[DFT-HSE06] Ga4Al3NAs6 [R3m]: calculated smallest direct gap = 0.339 eV, hole effective mass (harmonic mean over directions) = 0.200 m₀
[DFT-HSE06] PbGe2Si5 [I-42m]: calculated smallest direct gap = 0.896 eV
[DFT-HSE06] MgZn2S3 [Cmc21]: calculated smallest direct gap = 3.831 eV
[DSH] tetragonal PbTiO3 [P4mm], -3.6% uniaxial strain along [100]: calculated smallest direct gap = 4.014 eV